CsCl-type SrCd(1 1 0) surface
functional: r2SCAN
adsorption energy of whole NH3 in r2SCAN: -0.69 eV

HfCoP (Pnma, No. 62)
functional: r2SCAN
bulk modulus: 220 GPa

Cu₂ZnSiTeS₃ (Cm, No. 8)
functional: r2SCAN+rVV10
bulk modulus: 80 GPa

Ag4TeSe5 (P-1)
functional: r2SCAN
calculated least direct gap: 0.53 eV
calculated band gap with spin-orbit coupling: 0.24 eV